First-principles data

r2SCAN+rVV10 run on Ru (0001), bare, reaction AlMe3 → AlMe2* + Me* (AlMe3 = trimethylaluminium) at a full inhibitor layer of butanethiol (bound by BuSH → C4H9S* + ½ H2; 5.7 per nm²), less one molecule per cell,, surface cell area 1.57 nm² finished: reacting Al-C distance at the transition state = 2.54 Å, reacting Al-Ru distance at the transition state = 2.45 Å, reacting C-Ru distance at the transition state = 2.19 Å
rev-vdW-DF2 run on SiHF(a) → SiF(a) + H(a) on the Mo(111) facet finished: Si-H distance in the transition state (breaking bond) = 1.81 Å, magnitude of the transition state's imaginary frequency (rigid slab) = 463 cm-1, net Bader charge on the adsorbate in the transition state = -0.80 e, zero-point correction to the forward barrier = -0.05 eV
r2SCAN+rVV10 run on tetragonal (P42/nmc) Hf0.25Zr0.75O2 with Ce on 6.25% of the cation sites, stress-free, one quasi-random Zr23Hf7Ce2O64 cell (remark: not checked against measurements) finished: Hill bulk modulus = 194 GPa, Hill shear modulus = 74 GPa
DD-RSH-CAM run on zinc-blende ZnSe (space group F-43m), interstitial Mo (remark: a lower state may be missing; this method missed its lab check on levels) finished: zero phonon line (hole capture at charge +1) = 1.73 eV, relaxation energy (hole capture at charge +1) = 0.29 eV, mean phonon energy (hole capture at charge +1) = 25 meV, lower bound on the Huang Rhys factor (hole capture at charge +1) = 11.9, classical barrier to nonradiative capture (hole capture at charge +1) = 1.75 eV, emission peak if radiative (hole capture at charge +1) = 1.44 eV
harmonic transition-state theory on RPBE//rev-vdW-DF2 run on reaction tmeda* → CH3N(CH3)CH2CHN(CH3)CH3* + H* on Ni/Si-terminated NiSi(010) (axes b < a < c), tmeda: tetramethylethylenediamine finished: log10 of the backward rate constant in s⁻¹ (300 °C, per site at unit coverages) = 2.2, log10 of the reaction probability per collision from the gas (300 °C) = -16.1
r2SCAN+rVV10 run on TiN(111), with a full layer of O in the places of the next N, and H on one O in three, O atom (bonded to 3 Ti of the surface) of reacted O3 (split into O (on Ti) and O2 (on Ti)), coverage 1.08 per nm² (remark: an idealized termination; other products may be lower) finished: shortest bond length O-Ti (to the surface) = 1.83 Å, longest bond length O-Ti (to the surface) = 2.05 Å, height above the adsorbate-free surface's top heavy atom = 0.0 Å
r2SCAN+rVV10 run on unsupported 8-cation-layer (011) slab cleaved from ferroelectric o-HfO2 (Pca21), P ∥ c, 1×2 cell, 1 O²⁻ moved (P− face → P+ face) per 74 Å² (remark: not checked against measurements) finished: spacing between cation layers 7 and 8 (counted from the polarization's positive face) = 1.602 Å
PBE0-D3(BJ) on r2SCAN+rVV10 geometries run on hydrogenated amorphous silicon carbide (SiC:H) with 42% H (modelled as Si40C44H60), reaction Si-CH3 + HCl → Si-Cl + CH4 of one molecule with one Si-CH3 bond, lowest found in a search over such bonds (remark: the same calculation in r2SCAN+rVV10 missed its lab check on reaction energies; the glass is a bond-switching model) finished: reaction energy (from the free gas and the empty glass, with the by-product removed to the gas, negative if favourable) = -1.32 eV
DD-RSH-CAM run on zincblende GeSi (space group F-43m), Cu substitutional on Si finished: distance from the Cu atom to its nearest neighbour, Ge (charge -2) = 2.29 Å, displacement of the Cu atom from the lattice site (charge -2) = 0.02 Å
scalar-relativistic r2SCAN run on an isolated pair of neutral N and Ga atoms, lowest electronic state found, classical scattering by the repulsive part of the potential, Ga striking N at rest, by laboratory energy (remark: not checked against measurements) finished: nuclear stopping cross section (at 598 eV) = 365 eV Å², nuclear stopping cross section (at 1793 eV) = 612 eV Å², nuclear stopping cross section (at 5978 eV) = 983 eV Å², nuclear stopping cross section (at 17933 eV) = 1290 eV Å²
ωB97X-D3(BJ) run on gaseous NiCl2(NHMe2)⁺, quartet, in loosely held pieces, cation of: dichloro(dimethylamine)nickel (remark: a ground state's spin is unsure) finished: zero-point energy = 2.555 eV
LAK + Landauer transport run on the Al-terminated θ-CuAl2(110) / 6 atomic planes of rock-salt TiN(001) / Al-terminated θ-CuAl2(110) junction, listed from the bottom up, matched at 5:12:5 surface cells, strained by up to 2.8%, each crystal's close-packed rows turned from the last one's by 16° then 16° (remark: the same calculation in r2SCAN missed its lab check on sharp joins of pure metals; an idealized interface; may not be converged; a lower structure may exist) finished: specific resistance = 3.48 fΩ m², mean electron reflection probability = 75.3 %, Landauer conductance per area = 0.2162 ×10¹⁵ S/m²
LDA run on vacancy-compensated layered hexagonal Al0.75Sc0.25N (buckling fixed at zero, 12.5 cation% Mg, 4.17% of N sites vacant), σ = 0, single SQS configuration, Al30Sc12Mg6N46 (remark: not checked against measurements) finished: lattice constant a = 3.412 Å, lattice constant c = 4.225 Å
r²SCAN run on amorphous In-Ga-Zn oxide (In:Ga:Zn = 1:2:1), Zn atom (bonded to 3 O; to 4 O without the defect; 2.06 Å from the defect) at an O vacancy holding two H (charge +2; as one H on metal and a hydroxyl; the missing O was bonded to 1 Ga and 3 Zn; nearest metals Zn at 1.8 Å, Zn at 1.9 Å, Zn at 2.1 Å, Ga at 2.4 Å and In at 3.4 Å) (remark: not checked against measurements; a learned potential made the glass; without the cell's charged background, about 0.2 eV higher per unit of positive charge; with the core hole its sign may differ) finished: initial-state Zn 1s binding-energy shift (relative to its element's mean in the defect-free film) = 1.05 eV, initial-state Zn 1s binding-energy shift (relative to the same atom without the defect) = 1.07 eV
r2SCAN-D4/SMD//B3LYP-D4 run on the aqueous cleavage of the Si-O bond of Si(OSiH3)(OH)F-OSiH3 (a cluster model of SiO2) by water, 3 further explicit waters, in pure water, associative path (remark: this method missed its lab check) finished: Gibbs energy barrier at 25 °C (largest rise from the reactants or any minimum reached first) = 49.3 kJ/mol, log10 of the Eyring rate per bond in s⁻¹ (25 °C, in pure water) = 4.2
CCSD(T)//ωB97X-D3(BJ) run on gaseous PbH4, name: lead tetrahydride (remark: not checked against measurements; the ion is at best metastable) finished: adiabatic electron affinity = -0.09 eV, anion vertical detachment energy = 1.24 eV